Simulation summary

With HSE06, we obtain for CaLaPdCu (space group F-43m) a mean atomic volume of 23.8 A^3/atom.

Calculations on Ca₄IrRh₃Ag₂ (space group Cm) with MACE-MPA-0 (machine-learned potential) yield a mean atomic volume of 21.9 A^3/atom.

Calculations on Hf₃TaAl₂C₂ (space group P3m1) with HSE06 yield a formation energy of -0.76 eV per atom.

Calculations on ordered ZnYCuAs₁.₅P₀.₅ (space group Cm) ((001)-plane biaxial strain: +1%) with r2SCANh+SOC yield a calculated energy band gap of 0.51 eV.

Calculations on PtBiTe (space group Pmn2₁) (uniaxial strain ε = +2.4% along [001]) with HSE06 yield a minimum optical phonon frequency ω_min at the Γ point (imaginary modes negative) of 54.45 cm^-1.

Calculations on KRb₃Br₃ClF₄ (space group Amm2) with r²SCAN yield a conduction-band effective mass of 1.36 m_e.

With PET-OMAD-S (machine-learned potential), we obtain for VWTaRu (space group F4̄3m) a longitudinal acoustic velocity (polycrystalline average) of 5.138 km/s, an aggregate shear-wave velocity V_S of 2.660 km/s and a θ_D from the mean sound velocity of 360.8 K.

With DD-r2SCANH, we obtain for TiSiC₂ (space group P6₃mc) ((101̄0)-plane biaxial strain: -3%) a calculated minimum direct band gap of 1.532 eV.

With MACE-MPA-0 (machine-learned potential), we obtain for M-YTaO₄ (3 GPa) a minimum optical phonon frequency ω_min at the Γ point (imaginary modes negative) of 110.6 cm^-1.

Calculations on CaInAlSe4 (space group I-4) with GGA-PBEsol yield a G_VRH of 9.64 GPa, a VRH-averaged elastic modulus E of 25.30 GPa, an elastic stiffness coefficient c11 of 62.33 GPa, an elastic stiffness coefficient c12 of 16.78 GPa and an elastic stiffness coefficient c13 of 17.43 GPa.

Calculations on InGa₂BN₄ (space group R3m) with r²SCAN yield a minimum optical phonon frequency ω_min at the Γ point (imaginary modes negative) of 41.31 cm^-1.

With HSE03, we obtain for ordered Ba₀.₇₅Sr₀.₂₅O (space group Pm3̄m) a mean atomic volume of 20.3 A^3/atom.